First-principles data

GGA-PBEsol run on zinc-blende gallium bismuthide (F-43m), [001] axis strained by +1.6%, remaining dimensions unchanged finished: ΔE vs. the undeformed cell = 1.473 meV atom⁻¹, σ (uniaxial, tension positive) = 0.931 GPa
PET-OMat-S+D3(BJ) (machine-learned potential) run on monoclinic SnGeSb4Te8 (Cm), -2.4% equibiaxial strain in (001) finished: ΔE vs. the undeformed cell = 8.317 meV atom⁻¹, mean biaxial stress (tension positive) = -1.812 GPa
GGA-PBEsol run on La3Tl (Pm-3m), -2.4% biaxial strain in the (001) plane finished: D(E) averaged from about 0.2 eV below to about 0.2 eV above E_F = 1.262 states/eV per atom, Fermi-surface average of v_F = 2.914 10⁵ m/s, ΔE vs. the undeformed cell = 6.410 meV atom⁻¹, mean biaxial stress (tension positive) = -1.597 GPa
GGA-PBEsol run on tetragonal Hf2TiN2O (I4/mmm) finished: a-axis lattice constant = 3.135 Å, cell length c = 13.16 Å, ρ = 11.52 g/cm³, mean nearest-neighbour (NN) spacing = 2.174 Å, shortest N–X distance (X in the first shell) = 2.163 Å, largest N–ligand distance in the first coordination shell = 2.232 Å
LDA run on hexagonal hafnium ditelluride (P6_3/mmc) finished: lowest zone-center optical phonon frequency (negative if imaginary) = 17.06 cm⁻¹
MACE-MPA-0 (machine-learned potential) run on tetragonal V6Cu2CO (P4/mmm) finished: lowest zone-center optical phonon frequency (negative if imaginary) = 92.24 cm⁻¹
BLYP run on cubic PdFe (Pm-3m) (remark: not the ground state) finished: D(E) averaged from about 0.2 eV below to about 0.2 eV above E_F = 1.499 states/eV per atom, Fermi-surface average of v_F = 2.790 10⁵ m/s, spin polarization near E_F = -82.79 %, largest local spin magnetic moment μ_spin = 3.131 μ_B; vs lab value: PdFe (CuAu type, P4/mmm): ordered moment = 2.9 μB (for Fe, ordered state)
LDA run on cubic NiCuAl (F-43m) finished: D(E) averaged from about 0.2 eV below to about 0.2 eV above E_F = 0.538 states/eV per atom, Fermi-surface average of v_F = 7.101 10⁵ m/s
PBE+rVV10L run on MoN (P63/mmc), -2% biaxial strain in the (0001) plane finished: D(E) averaged from about 0.2 eV below to about 0.2 eV above E_F = 0.377 states/eV per atom
GGA-PBE run on Ta3Zr2CrN6 (P3m1) (remark: doubtful: it includes the strain energy of another functional's geometry) finished: ΔE_f = -0.93 eV per atom
WC run on rhombohedral ScInGa2S6 (R3) finished: ΔE_f = -0.96 eV per atom
GGA-PBE run on niobium dioxide, 2D form, uniaxial strain ε_xx = +0.8%, x ∥ shortest lattice vector (remark: doubtful: the cells may differ in a second way, such as a distortion that only some of them made, so their differences needn't come from the stated change) finished: electron work function = 7.05 eV